Simulation summary

Formula	Symmetry	System	Functional	DOS near E_F (about ±0.4 eV) [states/eV per atom]
ordered Hf₃.₅Ti₀.₅ZnGeC₂	Aem2	well-separated dopants	r2SCAN+SOC	0.405